First-principles data

Within DFT-HSE06, S 2p3/2 core electrons in hexaindium heptasulfide in P2₁/m, no. 11 is found to have a binding energy from the valence band top of 160.99 eV.
Within DFT-r2SCAN, Te 3d core electrons in γ-tellurium(IV) oxide (reference: NiTe2, in space group 164) is found to have a binding energy from the valence band top of 574.87 eV, a binding energy shift of 2.25 eV, an initial state part of the shift of 0.26 eV and a screening part of the shift of 1.99 eV.
Within DFT-HSE06, Ru 3d5/2 core electrons in RuIn₃ in P4₂/mnm, no. 136 is found to have a binding energy from the valence band top of 277.40 eV.
F 1s core electrons in calcium fluorotitanate in Fm-3m, no. 225 was studied in DFT-HSE06, where its binding energy from the valence band top equals 679.17 eV.